## Mn2IrPt (P4/mmm)
r²SCAN results
largest local moment: 3.77 μB
energetic preference for ferromagnetism over the lowest-lying alternative ordering: -153.9 meV per magnetic atom

## CaMnTc2O6 (R3)
r2SCAN+U results
enthalpy of formation: -2.16 eV/atom